First-principles data

Task: estimate the r²SCAN result for Mg2Au6Ga (P42/mnm).
Answer: real dielectric function ε_1(633 nm) -21 and imaginary part of the relative permittivity at 633 nm 14

Q: What does r2SCAN+rVV10 give for NbTeSe₄ (C2/c, No. 15)?
A: The real dielectric function ε_1(633 nm) is 9.0 and the imaginary part of the relative permittivity at 633 nm is 17.

Task: estimate the r2SCAN+rVV10 result for La2MgCoSb (P4/mmm).
Answer: real dielectric function ε_1(633 nm) 7.3 and imaginary part of the relative permittivity at 633 nm 12

Q: What does r²SCAN give for ThB₄ (P4/mbm, No. 127)?
A: The real dielectric function ε_1(633 nm) is -0.76 and the imaginary part of the relative permittivity at 633 nm is 14.

Task: estimate the r²SCAN result for ordered In₀.₅Ga₀.₅ (Pmmn, No. 59).
Answer: real dielectric function ε_1(633 nm) -46 and imaginary part of the relative permittivity at 633 nm 17

Q: What does r²SCAN give for ScRhCuAl (F4̄3m, No. 216)?
A: The real dielectric function ε_1(633 nm) is -3.7 and the imaginary part of the relative permittivity at 633 nm is 8.1.

Task: estimate the r²SCAN result for SrAu2InGa (P4/nmm).
Answer: real dielectric function ε_1(633 nm) -15 and imaginary part of the relative permittivity at 633 nm 15

Task: estimate the r²SCAN result for Y₂AgZn₄Ga₃ (P4̄m2, No. 115).
Answer: real dielectric function ε_1(633 nm) -0.95 and imaginary part of the relative permittivity at 633 nm 16

Task: estimate the r2SCAN+rVV10 result for ZrSbS₄ (C2/m, No. 12).
Answer: real dielectric function ε_1(633 nm) 11 and imaginary part of the relative permittivity at 633 nm 5.7

Task: estimate the r²SCAN result for Ca2Ni2Ir (C2/c).
Answer: real dielectric function ε_1(633 nm) -1.8 and imaginary part of the relative permittivity at 633 nm 17

Q: What does r²SCAN give for Y₄Ru₃Pd (P4/mmm, No. 123)?
A: The real dielectric function ε_1(633 nm) is -3.3 and the imaginary part of the relative permittivity at 633 nm is 14.

Q: What does r²SCAN give for Ti₄AuC₂P (P6̄m2, No. 187)?
A: The real dielectric function ε_1(633 nm) is 2.0 and the imaginary part of the relative permittivity at 633 nm is 13.

Q: What does r²SCAN give for Sr₂Pd₃Ga₄Ge (P4̄m2, No. 115)?
A: The real dielectric function ε_1(633 nm) is -12 and the imaginary part of the relative permittivity at 633 nm is 17.

Q: What does r²SCAN give for Sr₂HoReO₆ (Fm3̄m, No. 225)?
A: The real dielectric function ε_1(633 nm) is 3.5 and the imaginary part of the relative permittivity at 633 nm is 0.05.

Q: What does r²SCAN give for Sr₂CuGa (P2₁/m, No. 11)?
A: The real dielectric function ε_1(633 nm) is -3.9 and the imaginary part of the relative permittivity at 633 nm is 11.

Task: estimate the r2SCAN+rVV10 result for PdSn₆Bi₂ (P6̄2m, No. 189).
Answer: real dielectric function ε_1(633 nm) -27 and imaginary part of the relative permittivity at 633 nm 35

Q: What does r²SCAN give for SrBeAs₂ (Fmm2, No. 42)?
A: The real dielectric function ε_1(633 nm) is 10 and the imaginary part of the relative permittivity at 633 nm is 4.8.

Task: estimate the r²SCAN result for Nb₃Cr₂Ru (P4/mmm, No. 123).
Answer: real dielectric function ε_1(633 nm) 10 and imaginary part of the relative permittivity at 633 nm 37

Task: estimate the r²SCAN result for AgZn4Al (F-43m).
Answer: real dielectric function ε_1(633 nm) -28 and imaginary part of the relative permittivity at 633 nm 38

Task: estimate the r²SCAN result for Zr2AgZn16 (R3m).
Answer: real dielectric function ε_1(633 nm) 3.6 and imaginary part of the relative permittivity at 633 nm 23

Task: estimate the r²SCAN result for Ce₂CoRu (Pmmn, No. 59).
Answer: real dielectric function ε_1(633 nm) -2.0 and imaginary part of the relative permittivity at 633 nm 24

Q: What does r²SCAN give for BaPd6Si4 (P-6m2)?
A: The real dielectric function ε_1(633 nm) is -2.6 and the imaginary part of the relative permittivity at 633 nm is 10.

Q: What does r²SCAN give for CeNi₃ (P6₃/mmc, No. 194)?
A: The real dielectric function ε_1(633 nm) is -4.4 and the imaginary part of the relative permittivity at 633 nm is 31.

Task: estimate the r²SCAN result for Mg2ZrRh4Sn (P4/mmm).
Answer: real dielectric function ε_1(633 nm) 4.8 and imaginary part of the relative permittivity at 633 nm 21

Task: estimate the r2SCAN+rVV10 result for LaInBi₃ (P2₁/m, No. 11).
Answer: real dielectric function ε_1(633 nm) -2.1 and imaginary part of the relative permittivity at 633 nm 29

Task: estimate the r²SCAN result for ScMg₃Ag₂ (P6₃/mmc, No. 194).
Answer: real dielectric function ε_1(633 nm) -4.0 and imaginary part of the relative permittivity at 633 nm 12

Task: estimate the r²SCAN result for LaIr6Sn4 (P-6m2).
Answer: real dielectric function ε_1(633 nm) 4.9 and imaginary part of the relative permittivity at 633 nm 23

Q: What does r²SCAN give for NbV₂W₃Mo₆ (Cmmm, No. 65)?
A: The real dielectric function ε_1(633 nm) is -2.3 and the imaginary part of the relative permittivity at 633 nm is 27.

Q: What does r²SCAN give for Au₅ZnSb (P4/mmm, No. 123)?
A: The real dielectric function ε_1(633 nm) is -16 and the imaginary part of the relative permittivity at 633 nm is 12.

Q: What does r²SCAN give for Ta₁₄NbW (Cmmm, No. 65)?
A: The real dielectric function ε_1(633 nm) is -3.2 and the imaginary part of the relative permittivity at 633 nm is 8.3.

Q: What does r²SCAN give for TiPt2Zn (I4/mmm)?
A: The real dielectric function ε_1(633 nm) is 16 and the imaginary part of the relative permittivity at 633 nm is 29.

Task: estimate the r²SCAN result for MgHfIn₂ (P4/mmm, No. 123).
Answer: real dielectric function ε_1(633 nm) 6.0 and imaginary part of the relative permittivity at 633 nm 30